## S (space group Pm-3m)
r2SCAN+D4 results
density of states within about 0.4 eV of the Fermi level: 0.436 states/eV per atom

## rhenium chromium molybdenum oxide Re2CrMoO12, ultrathin sheet
RPBE results
density of states within about 0.4 eV of the Fermi level: 0.144 states/eV per atom
spin polarisation near the Fermi level: 15.13 %
largest spin moment on one atom: 0.886 μB
energy of mixing from ReMoO6 and ReCrO6 as such sheets: -16.64 meV/atom

## Fe3Co intermetallic (space group R-3m, rhombohedral), Ni-for-Co substitution (Ni_Co), with 20% nickel
PBEsol results
density of states within about 0.4 eV of the Fermi level: 0.866 states/eV per atom
spin polarisation near the Fermi level: -16.30 %
net spin moment of the cell: 44.07 μB
largest spin moment on one atom: 2.411 μB

## Zr3VC4 (space group Pm-3m), Mo substituting for V, 1 in 4
PBEsol results
density of states within about 0.4 eV of the Fermi level: 0.378 states/eV per atom

## WMo5 intermetallic (space group P4/mmm, tetragonal)
optB88-vdW results
density of states within about 0.4 eV of the Fermi level: 0.622 states/eV per atom

## epsilon-tungsten semicarbide, neutral missing W atom (V_W), 27-atom simulation cell
PBE results
density of states within about 0.4 eV of the Fermi level: 0.487 states/eV per atom

## zirconium vanadium nitride Zr3VN4 (space group P4/mmm, tetragonal), Pb-for-vanadium substitution (Pb_V), 1 in every 4 substituted
LDA results
density of states within about 0.4 eV of the Fermi level: 0.365 states/eV per atom
spin polarisation near the Fermi level: 8.57 %
largest spin moment on one atom: 1.637 μB

## Co1 Fe1 Ni6 Pd6 V2 (space group I-42m, tetragonal)
rSCAN results
density of states within about 0.4 eV of the Fermi level: 0.840 states/eV per atom
spin polarisation near the Fermi level: -24.25 %
largest spin moment on one atom: 3.346 μB

## tin platinum selenide SnPtSe4 (space group P-3m1, trigonal)
LDA results
density of states within about 0.4 eV of the Fermi level: 0.155 states/eV per atom

## tantalum molybdenum nitride TaMoN (space group P4/nmm, tetragonal), C-for-N substitution (C_N), 1 in every 8 substituted
PBEsol results
density of states within about 0.4 eV of the Fermi level: 0.285 states/eV per atom

## Co5AgPd intermetallic (space group P2_1/m, monoclinic)
PBE results
density of states within about 0.4 eV of the Fermi level: 1.022 states/eV per atom
spin polarisation near the Fermi level: -69.06 %
largest spin moment on one atom: 1.819 μB
energy of mixing from Co5Pd2 and Co5Ag2 in the R-3m structure: 6.015 meV/atom

## Nb1 Se3 Te1 W1 (space group P3m1, trigonal), neutral missing Te atom (V_Te), 24-atom simulation cell
PBE+D3(BJ) results
remark: doubtful
density of states within about 0.4 eV of the Fermi level: 0.295 states/eV per atom

## ordered Si2.5Ge1.5C (space group Cm, monoclinic)
r2SCAN results
density of states within about 0.4 eV of the Fermi level: 0.065 states/eV per atom

## Ag7Au5In2Sn2 (space group I-42m)
r2SCAN+D3(BJ) results
density of states within about 0.4 eV of the Fermi level: 0.283 states/eV per atom

## RhCo intermetallic (space group P-6m2, hexagonal), Fe-for-Co substitution (Fe_Co), 1 in every 18 substituted
r2SCAN results
density of states within about 0.4 eV of the Fermi level: 0.823 states/eV per atom
spin polarisation near the Fermi level: -40.30 %
net spin moment of the cell: 49.83 μB
largest spin moment on one atom: 3.207 μB

## Ir3Ni2PtCu3 intermetallic (space group P31m, trigonal)
SCAN results
density of states within about 0.4 eV of the Fermi level: 0.730 states/eV per atom
spin polarisation near the Fermi level: -3.01 %
largest spin moment on one atom: 0.936 μB
energy of mixing from IrNiCu and IrPtCu in the P3m1 structure: -36.40 meV/atom

## vanadium tantalum carbide VTaC2 (space group I4_1/amd, tetragonal), neutral missing vanadium atom (Va_V), 32-atom simulation cell
PBEsol results
density of states within about 0.4 eV of the Fermi level: 0.419 states/eV per atom

## body-centered cubic tantalum metal, Nb on a lattice site (Nb_Ta), 1 in every 32 substituted
PBEsol results
density of states within about 0.4 eV of the Fermi level: 1.256 states/eV per atom

## As1 Ga4 N3 (space group Pmm2, orthorhombic)
r2SCAN results
density of states within about 0.4 eV of the Fermi level: 0.064 states/eV per atom

## HfZrV2S3Se5, sheet
r2SCAN results
density of states within about 0.4 eV of the Fermi level: 0.326 states/eV per atom
spin polarisation near the Fermi level: 69.16 %
largest spin moment on one atom: 1.302 μB

## pyrite palladium diselenide
PBE results
density of states within about 0.4 eV of the Fermi level: 0.555 states/eV per atom

## hafnium zirconium carbide Hf5ZrC6 (space group C2/m, monoclinic), neutral missing Hf atom (V_Hf) (site 1 of 3), 24-atom simulation cell
LAK results
density of states within about 0.4 eV of the Fermi level: 0.311 states/eV per atom

## cobalt nickel silicide CoNiSi4 (space group R-3m, rhombohedral), Zn-for-Si substitution (Zn_Si) (10-fold site), 1 in every 16 substituted
LDA results
density of states within about 0.4 eV of the Fermi level: 0.270 states/eV per atom

## InGaNAs (space group Pm)
r2SCAN results
density of states within about 0.4 eV of the Fermi level: 0.094 states/eV per atom